Computed values

[HSE06 on r2SCAN geometries] a-InGaZnO₄ model prepared by cooling at 3 K/ps, Zn atom (bonded to 4 O at 1.87 to 2.13 Å), undefected host, quenched structure no. 2 (remark: such values missed their lab check; a learned potential made the glass): ⁶⁷Zn quadrupole coupling constant (C_Q) = 28.3 MHz